Calculations on In₃AlN₄ [Cm, no. 8] with DFT (r2SCAN) yield a modulus of rigidity of 68 GPa and a modulus of elasticity in tension of 177 GPa.
With DFT (r2SCAN), we obtain for Fe₃Ni [Cmmm, no. 65] a modulus of rigidity of 52 GPa and a modulus of elasticity in tension of 144 GPa.
Calculations on the (0001) Y₂CoNi₅ surface [R3m, no. 160] with RPBE (remark: on the first side of (0001), next to Co, Ni and Y) yield a dissociation barrier of adsorbed N₂ (RPBE) of 1.54 eV, an E_a(N₂(g) dissociative adsorption, RPBE) of 0.15 eV, a RPBE dissociative adsorption energy of N₂ (adjacent fragments) of -0.42 eV and a RPBE transition-state energy for N₂ dissociation of 0.15 eV.
With r2SCAN+rVV10, we obtain for the (101) CaCuO₂ surface [P4/mmm, no. 123] a surface energy of 1.40 J m-2.
With DFT (PBEsol), we obtain for FeCo₃B₄ [Pm, no. 6] a maximum local magnetic moment of 0.81 Bohr magnetons, a magnetization of 0.17 T, an absolute DOS spin polarization at E_F of 55 % and an energy advantage of parallel spin alignment over the best alternative arrangement of 8 meV per magnetic atom.
With r2SCAN+U, we obtain for La6MoO12 [R-3] a net spin moment of 0.00 μB per atom.
With a learned potential, on slabs that it relaxed and DFT didn't, we obtain for CuNbO₃ [C2/m, no. 12] an area-weighted surface energy of the Wulff shape (MLIP-relaxed slabs, no DFT relaxation) of 0.73 J m-2, a fractional contribution of the dominant facet family to the Wulff surface area, using MLFF-relaxed rather than DFT-relaxed slabs of 49 %, a Wulff shape flatness (MLIP-relaxed slabs, no DFT relaxation) of 1, an equilibrium crystal shape (ECS) elongation from MLFF-relaxed slabs without DFT relaxation of 1.18 and a Wulff particle sphericity Ψ (surface slabs relaxed by a machine-learning force field, not DFT) of 0.899.
Calculations on UCu4Si2 [Cmmm] with DFT (r2SCAN) yield a net spin moment of 0.00 μB per atom.
With rev-vdW-DF2, we obtain for MoS₇F₄₈ [Im3̄m, no. 229] a net spin moment of 0.00 μB per atom.
With r2SCAN+rVV10, we obtain for La₂SbBr₂ [R3̄m, no. 166] a formation energy per atom of -1.87 eV/atom.
With DFT (r2SCAN), we obtain for DyUN₂ [R3̄m, no. 166] a ρ_calc of 12.09 g/cc, an energy above the convex hull of competing phases of 12 meV atom⁻¹ and a DOS at E_F of 0.38 per eV per atom.
Calculations on Be₂Sn₂As₃P [C2, no. 5] with DFT (r2SCAN) yield a volume per atom of 21.6 Å³ per atom.
With DFT (r2SCAN), we obtain for Ca₃Ru₂O₇ (bilayer calcium ruthenate) [I4/mmm, no. 139] a volume per atom of 12.2 Å³ per atom.
Calculations on the (110) C15 ZrW₂ surface with DFT (r2SCAN) yield a surface energy of 3.20 J m-2.
With DFT (r2SCAN), we obtain for SrPd₄Bi₂ [P4₂/mnm, no. 136] a modulus of rigidity of 26 GPa and a modulus of elasticity in tension of 71 GPa.
With RPA, on RPBE's structures, we obtain for the (111) HfIr₃ surface [Pm3̄m, no. 221] a CO adsorption energy E_ads calculated within the random-phase approximation (RPA) of -1.85 eV.